Ta3TlO9 (P21/m) / r2SCAN meta-GGA / r2SCAN-BTE κ_l ∥ a at 300 K 2.14 W/(m K) / κ_L along b at 300 K (r2SCAN, phonon BTE) 3.81 W/(m K) / κ_L along c at 300 K (r2SCAN-BTE) 1.91 W/(m K) / mean free path above which phonons carry half of the heat at 300 K (Boltzmann transport, r²SCAN) 4.4 nm / lattice contribution to the thermal conductivity at 300 K (directional average, single isotope per element, r2SCAN + BTE) 2.62 W/(m K) / 4ph scattering rate Γ_4ph normalised by the total rate for heat-carrying modes at 300 K (BTE with r2SCAN force constants) 11.4 %
ZnSrPF (P4/nmm) / r2SCAN meta-GGA / r2SCAN-BTE κ_l ∥ a at 300 K 6.76 W/(m K) / κ_L along b at 300 K (r2SCAN, phonon BTE) 6.76 W/(m K) / κ_L along c at 300 K (r2SCAN-BTE) 4.47 W/(m K) / mean free path above which phonons carry half of the heat at 300 K (Boltzmann transport, r²SCAN) 31.4 nm / lattice contribution to the thermal conductivity at 300 K (directional average, single isotope per element, r2SCAN + BTE) 6.08 W/(m K) / 4ph scattering rate Γ_4ph normalised by the total rate for heat-carrying modes at 300 K (BTE with r2SCAN force constants) 7.0 %
Al2SiO5 (I41/amd) / r2SCAN meta-GGA / r2SCAN-BTE κ_l ∥ a at 300 K 23.87 W/(m K) / κ_L along b at 300 K (r2SCAN, phonon BTE) 23.87 W/(m K) / κ_L along c at 300 K (r2SCAN-BTE) 9.67 W/(m K) / mean free path above which phonons carry half of the heat at 300 K (Boltzmann transport, r²SCAN) 29.9 nm / lattice contribution to the thermal conductivity at 300 K (directional average, single isotope per element, r2SCAN + BTE) 19.17 W/(m K) / 4ph scattering rate Γ_4ph normalised by the total rate for heat-carrying modes at 300 K (BTE with r2SCAN force constants) 6.8 %; vs expt.: Al2SiO5 (sillimanite, Pnma): thermal conductivity 9.092 W/(m K) (298 K), thermal conductivity 9.1 W/(m K) (dense, approximate)
Cd4Te3Se (Pmm2) / r2SCAN meta-GGA / r2SCAN-BTE κ_l ∥ a at 300 K 4.31 W/(m K) / κ_L along b at 300 K (r2SCAN, phonon BTE) 4.07 W/(m K) / κ_L along c at 300 K (r2SCAN-BTE) 4.25 W/(m K) / mean free path above which phonons carry half of the heat at 300 K (Boltzmann transport, r²SCAN) 187.2 nm / lattice contribution to the thermal conductivity at 300 K (directional average, single isotope per element, r2SCAN + BTE) 4.25 W/(m K) / 4ph scattering rate Γ_4ph normalised by the total rate for heat-carrying modes at 300 K (BTE with r2SCAN force constants) 25.7 %
ZnCd4S5 (R3m) / r2SCAN meta-GGA / r2SCAN-BTE κ_l ∥ a at 300 K 7.83 W/(m K) / κ_L along b at 300 K (r2SCAN, phonon BTE) 7.83 W/(m K) / κ_L along c at 300 K (r2SCAN-BTE) 6.96 W/(m K) / mean free path above which phonons carry half of the heat at 300 K (Boltzmann transport, r²SCAN) 107.0 nm / lattice contribution to the thermal conductivity at 300 K (directional average, single isotope per element, r2SCAN + BTE) 7.79 W/(m K) / 4ph scattering rate Γ_4ph normalised by the total rate for heat-carrying modes at 300 K (BTE with r2SCAN force constants) 27.5 %
SnCs2Ge3O9 (P63/m) / r2SCAN meta-GGA / r2SCAN-BTE κ_l ∥ a at 300 K 1.65 W/(m K) / κ_L along b at 300 K (r2SCAN, phonon BTE) 1.65 W/(m K) / κ_L along c at 300 K (r2SCAN-BTE) 2.36 W/(m K) / mean free path above which phonons carry half of the heat at 300 K (Boltzmann transport, r²SCAN) 26.2 nm / lattice contribution to the thermal conductivity at 300 K (directional average, single isotope per element, r2SCAN + BTE) 1.90 W/(m K) / 4ph scattering rate Γ_4ph normalised by the total rate for heat-carrying modes at 300 K (BTE with r2SCAN force constants) 18.0 %
ScLaNaSbO6 (Pc) / r2SCAN meta-GGA / r2SCAN-BTE κ_l ∥ a at 300 K 3.55 W/(m K) / κ_L along b at 300 K (r2SCAN, phonon BTE) 3.33 W/(m K) / κ_L along c at 300 K (r2SCAN-BTE) 3.64 W/(m K) / mean free path above which phonons carry half of the heat at 300 K (Boltzmann transport, r²SCAN) 46.8 nm / lattice contribution to the thermal conductivity at 300 K (directional average, single isotope per element, r2SCAN + BTE) 3.51 W/(m K) / 4ph scattering rate Γ_4ph normalised by the total rate for heat-carrying modes at 300 K (BTE with r2SCAN force constants) 6.8 %
AlZn2AgSe4 (I-42m) / r2SCAN+rVV10 / r2SCAN-BTE κ_l ∥ a at 300 K 3.14 W/(m K) / κ_L along b at 300 K (r2SCAN, phonon BTE) 3.14 W/(m K) / κ_L along c at 300 K (r2SCAN-BTE) 2.70 W/(m K) / mean free path above which phonons carry half of the heat at 300 K (Boltzmann transport, r²SCAN) 52.9 nm / lattice contribution to the thermal conductivity at 300 K (directional average, single isotope per element, r2SCAN + BTE) 3.03 W/(m K) / 4ph scattering rate Γ_4ph normalised by the total rate for heat-carrying modes at 300 K (BTE with r2SCAN force constants) 24.7 %